Simulation summary

LaMgGa4 [#191] was studied in r2SCAN, where its plasma frequency equals 4.66 eV, its rms Fermi velocity equals 7.67 ×10⁵ m/s, its resistivity times mean free path equals 18.6 ×10⁻¹⁶ Ω m², its lowest plasma frequency equals 2.65 eV, its highest plasma frequency equals 5.39 eV and its resistivity times mean free path along best axis equals 14.2 ×10⁻¹⁶ Ω m². Within r2SCAN, SrIr3Zn2 [P6/mmm] is found to have a plasma frequency of 3.85 eV, a rms Fermi velocity of 3.34 ×10⁵ m/s, a resistivity times mean free path of 13.4 ×10⁻¹⁶ Ω m², a lowest plasma frequency of 3.76 eV, a highest plasma frequency of 4.04 eV and a resistivity times mean free path along best axis of 12.9 ×10⁻¹⁶ Ω m². Mg8AuZn2 [#71] was studied in r2SCAN, where its plasma frequency equals 5.98 eV, its rms Fermi velocity equals 9.87 ×10⁵ m/s, its resistivity times mean free path equals 14.3 ×10⁻¹⁶ Ω m², its lowest plasma frequency equals 5.53 eV, its highest plasma frequency equals 6.23 eV and its resistivity times mean free path along best axis equals 13.5 ×10⁻¹⁶ Ω m². TaNb4Sn [#12] was studied in r2SCAN, where its plasma frequency equals 3.91 eV, its rms Fermi velocity equals 3.25 ×10⁵ m/s, its resistivity times mean free path equals 11.5 ×10⁻¹⁶ Ω m², its lowest plasma frequency equals 2.95 eV, its highest plasma frequency equals 4.60 eV and its resistivity times mean free path along best axis equals 8.22 ×10⁻¹⁶ Ω m². Within r2SCAN, Ca2Ag2In3 [#12] is found to have a plasma frequency of 4.68 eV, a rms Fermi velocity of 7.19 ×10⁵ m/s, a resistivity times mean free path of 17.9 ×10⁻¹⁶ Ω m², a lowest plasma frequency of 4.30 eV, a highest plasma frequency of 4.99 eV and a resistivity times mean free path along best axis of 16.7 ×10⁻¹⁶ Ω m². Within r2SCAN, ZrCoZnIn [#216] is found to have a plasma frequency of 1.93 eV, a rms Fermi velocity of 3.05 ×10⁵ m/s and a resistivity times mean free path of 42.8 ×10⁻¹⁶ Ω m². Within r2SCAN, YSc2Ag [#62] is found to have a plasma frequency of 1.21 eV, a rms Fermi velocity of 1.50 ×10⁵ m/s, a resistivity times mean free path of 55.9 ×10⁻¹⁶ Ω m², a lowest plasma frequency of 0.98 eV, a highest plasma frequency of 1.43 eV and a resistivity times mean free path along best axis of 41.1 ×10⁻¹⁶ Ω m². Within r2SCAN, CaAgZn2Ga2 [#164] is found to have a plasma frequency of 6.06 eV, a rms Fermi velocity of 9.20 ×10⁵ m/s, a resistivity times mean free path of 12.6 ×10⁻¹⁶ Ω m², a lowest plasma frequency of 4.60 eV, a highest plasma frequency of 6.67 eV and a resistivity times mean free path along best axis of 10.6 ×10⁻¹⁶ Ω m².